Calculated properties

When SnNS (P21/c) is calculated with r2SCAN+rVV10, the hole density of states mass is 1.0 m_e, the effective density of valence states at 300 K is 2.7e+19 per cm³ and the distance to the next valence band is 0.09 eV.
When Sc4AgAl3 (P4/mmm) is calculated with r2SCAN, the mean Bader basin volume (Sc) is 12.5 Å³, the mean Bader basin volume (Ag) is 27.1 Å³ and the mean Bader basin volume (Al) is 26.2 Å³.
When CaPd2Zn9 (P6/mmm) is calculated with r2SCAN, the interband ε2 (0.5 eV) is 76, the interband ε2 (0.75 eV) is 53, the interband ε2 (1 eV) is 56, the interband ε2 (1.25 eV) is 46, the interband ε2 (1.5 eV) is 33 and the interband ε2 (2 eV) is 16.
We ran r2SCAN on RbAg2Ca2F7 (C2/m) and found that its electrons per atom (filled shells, Rb 4p) is 6.0, its band centre from the valence band top (filled shells, Rb 4p) is -9.09 eV, its electrons per atom (filled shells, Ag 4d) is 9.9, its band centre from the valence band top (filled shells, Ag 4d) is -1.27 eV, its electrons per atom (filled shells, F 2p) is 5.8 and its band centre from the valence band top (filled shells, F 2p) is -3.03 eV.
We ran r2SCAN on V3NiAl2C (Fd-3m) and found that its energy of formation is -0.6 eV/atom.
When Ca2AuGe2Si (Fmmm) is calculated with r2SCAN, the volume is 22 Å³/atom.
When Pd8Se2S (C2/m) is calculated with r2SCAN, the interband ε2 (3 eV) is 13 and the interband ε2 (5 eV) is 5.4.
We ran r2SCAN on Sc3Zn2Al (P4/mmm) and found that its plasma frequency is 3.60 eV, its rms Fermi velocity is 3.53 ×10⁵ m/s, its resistivity times mean free path is 15.7 ×10⁻¹⁶ Ω m², its lowest plasma frequency is 3.45 eV, its highest plasma frequency is 3.67 eV and its resistivity times mean free path along best axis is 14.5 ×10⁻¹⁶ Ω m².